Crystal & Symmetry & System & Functional & Remark & Result \\
\hline
orthorhombic SrCuZn₂Sn & #44 & - & r²SCAN & - & λ 0.542; mean free path l_e of conduction electrons at 300 K 6.408 nm \\
cubic MgTiPtZn & #216 & - & SOGGA11 & - & lowest q = 0 optical phonon frequency ν_opt (minus sign if imaginary) 90.54 cm-1 \\
hexagonal BaPdO₃ & #186 & -1.2% strain applied along the [112̄0] axis & B3PW91 & - & calculated band gap 3.56 eV \\
CrB-type YSi & Cmcm & - & CHGNet 0.3.0 (machine-learned potential) & without LO-TO splitting & highest-frequency Γ mode without LO–TO splitting 238 cm-1 \\